rev-vdW-DF2 gives the reaction NH* → H* + N* on Mo(111) (remark: not checked against measurements) a ΔE_rxn (species adsorbed separately) of -0.36 eV. rev-vdW-DF2 gives the surface reaction CH3C(O)2CHC(CH3)O_ads → CH3C(O)2CHC(CH2)O_ads + H_ads on single-crystal Ru(10-11) (remark: not checked against measurements) a ΔE_rxn (species adsorbed separately) of -0.50 eV. r2SCAN+rVV10 predicts that the reaction OH* + imidazole → N2C3H3* + H2O on methylated amorphous SiO2 with 2.8 × 10¹⁴ Si-CH3/cm² and 1.4 × 10¹⁴ OH/cm² (SiOCH model) (surface cell area 1.45 nm²) (remark: not checked against measurements; one patch of a glass that a learned potential made; the slab may have a lower form) has a ΔE_rxn (separated reactants → adsorbed products) of -0.09 eV, a ΔE_rxn (separated reactants → separated products) of 0.43 eV and a desorption energy of the gaseous by-product of 0.52 eV. rev-vdW-DF2//r2SCAN+rVV10 predicts that the reaction Hacac → C5H7O2* + H* (by C-H scission; Hacac = acetylacetone (enol)) on bare W(110) (1.13 nm² cell) (remark: not checked against measurements) has a reaction energy with the products still adsorbed and the surface annealed, referenced to the separated reactants of -3.20 eV. RPBE//r2SCAN+rVV10 predicts that the etch step (*N)2SiF2 + H2O(g) → (*N)SiF2(OH) + *NH (H2O breaking the Si-N back bond; once the site has reacted with 1 HF) on amorphous Si3N4 with 4.3 NH2 and 4.3 NH per nm² (at the Si that starts bonded to F at 1.59, F at 1.61, N at 1.73 and N at 1.75 Å, whose 1.73 Å bond breaks, 1.16 nm² cell) (remark: not checked against measurements; its edge-sharing tetrahedra may be unusually reactive; one patch of a glass that a learned potential made; one site of one small amorphous model; the surface is metastable, as it has a lower form) has an E(product) − E(separated reactants) of 1.23 eV. optB88-vdW//r2SCAN+rVV10 gives the reaction [C6H5S]* + Ru(tmm)(CO)3 → [C6H5S]Ru(tmm)(CO)2* + CO (Ru(tmm)(CO)3 = tricarbonyl(trimethylenemethane)ruthenium) at a full inhibitor layer of benzenethiol (bound by PhSH → C6H5S* + ½ H2; 2.8 per nm²) on clean TiN(100) surface (surface cell area 1.78 nm²) (remark: not checked against measurements; the separated products may be too high) a ΔE_rxn (separated reactants → separated products) of 0.61 eV. RPBE//rev-vdW-DF2 gives the reaction SiClI2* → SiClI* + I* on Si-terminated ZrSi2(021) (axes c < a < b) (remark: not checked against measurements) a ΔE_rxn (species adsorbed separately) of -1.02 eV.